| Crystal | Space group | Case | Theory | Remark | Result |
|---|---|---|---|---|---|
| a-InGaZnO4 (low density, 4.75 g/cc) | - | O atom (bonded to 2 In and 2 Zn; 2.59 Å from the defect) at an O vacancy (charge 0; the missing O was bonded to 1 In and 3 Zn; nearest metals Zn at 1.6 Å, In at 1.6 Å, Zn at 2.3 Å, Zn at 3.0 Å and Zn at 3.1 Å) | HSE06 on r2SCAN geometries | such values missed their lab check; a learned potential made the glass; includes a lasting rearrangement of the glass | C_Q(¹⁷O) 1.31 MHz |
| B-Nb2O5 | C2/c | interstitial Ru | r2SCAN | this charge state isn't settled | Ru–O nearest-neighbour bond length for charge +1 2.04 angstrom |